{"formula": "reaction RuO(tmm)* → RuO* + tmm* on Ru(10-15)", "case": "tmm: trimethylenemethane", "xc": "RPBE//rev-vdW-DF2", "activation energy (E_a) relative to the adsorbed reactant state [eV]": 0.56}
{"formula": "decomposition of surface-bound MoOCl4 to surface-bound MoCl4 and O on Mo(110) with 3.6 coadsorbed C2H5 per nm²", "case": "supercell area of 1.12 nm²", "xc": "RPBE//rev-vdW-DF2", "remark": "the layer rearranges into a higher form than its reference, and a lower one may exist; an adsorbed state may be short-lived; it may split as it lands; the barrier may be too high, as the path starts above the reactants' lowest state", "activation energy (E_a) relative to the adsorbed reactant state [eV]": 0.51}